First-principles data

Crystal	Symmetry	Case	Functional	Result
BiCa₂CdP	Cmc2₁, #36	-2.25% strain along the [100] axis, no transverse cell relaxation	GAM	strain energy 4.084 meV/atom; σ_uniaxial (tensile > 0) -1.744 GPa
Hg₃S₆Te₂Zn₅	P3m1, #156	+1% uniaxial deformation along [0001]	DFT-PBEsol	strain energy 0.659 meV/atom; σ_uniaxial (tensile > 0) 0.902 GPa
BN	P-6m2	+1% uniaxial strain along [1-100]	rev-vdW-DF2	strain energy 2.232 meV/atom; σ_uniaxial (tensile > 0) 8.293 GPa
AlGa₇N₄P₄	P3m1, #156	+2.25% shear, axes [0001] and [11-20]	DFT-r2SCAN	strain energy 1.397 meV/atom; shear stress σs 1.271 GPa